DFT results

La₃Ag₃Sb₄ [I4̄3d]
functional: r2SCAN+rVV10
V/N: 26 Å³/atom

K₃NaZn₁₂O₁₄ [Pm]
functional: HSE06
calculated bandgap energy: 2.4 eV

RbCu₃O₄ [P4/mmm]
functional: r2SCAN+U+rVV10
modulus of rigidity: 29 GPa
Young's modulus of elasticity: 76 GPa

TiMo₃Te₈ [P3̄m1]
functional: r2SCAN+D4
modulus of rigidity: 18 GPa
Young's modulus of elasticity: 47 GPa

Lu₂Zn₆Th₂O₆S₇ [P4̄m2], (100)-oriented surface
functional: r2SCAN
ionisation energy: 5.2 eV

Sr₇Ru₁₂O₃₆(O₂)₂ [P1̄]
functional: r2SCAN
crystallographic density D_x: 4.96 g/cm^3
E_hull (compound itself excluded from the hull): 23 meV/atom
crystal binding energy relative to isolated atoms: 5.04 eV atom⁻¹

MgCd₇Zn₂₄Te₃₁S [R3m]
functional: HSEsol
calculated bandgap energy: 1.9 eV

GdHf₁₆Ta(CN₂)₉N₁₈ [P3m1]
functional: r2SCAN
E_form: -1.3 eV atom⁻¹

MgMoTeO₆ [P2₁2₁2], substitutional iodine impurity at the tellurium site
functional: the study of a defect in HSE06 (with r2SCAN+rVV10's lattice and size correction)
E_C − E_D of the dopant (HSE06): 1.40 eV
defect acceptor ionization energy E_A − E_V calculated with HSE06: 2.90 eV
HSE06 ionization energy of the deepest defect level, measured from the nearer band edge: 1.40 eV

LaAl₄₄Si₁₅ [P4/m]
functional: r2SCAN
E_form: 0.2 eV atom⁻¹

Zn₃BN₃ [P6₃/m]
functional: r2SCAN
K_0: 129 GPa

Ca6MgCu22 [Fm-3m], interstitial H
functional: BEEF-vdW
remark: in a cell of 29 atoms
binding energy of a single interstitial H atom: 0.72 eV
excess volume of the cell with one added H atom over the pristine cell: -5.2 Å³

Hg₃Zn₃Se₄S₂ [Fdd2], (010)-oriented surface
functional: r2SCAN+rVV10
γ_surf: 0.4 J/m^2

Ti₄Cu₁₅O [P3̄]
functional: r2SCAN
largest site-resolved magnetic moment: 0.43 Bohr magnetons
magnetization: 0.00 T
magnitude of the spin polarisation of the Fermi-level density of states: 0.00 %
energetic preference for ferromagnetism over the lowest-lying alternative ordering: -10 meV per magnetic atom

CsPt₂Ge₂ [Imma]
functional: r2SCAN
magnetic moment: 0.0 Bohr magnetons per atom

BiSiS₃ [R3̄], neutral vacant bismuth site, Bi-rich conditions
functional: r2SCAN+rVV10
defect formation energy: 1.9 eV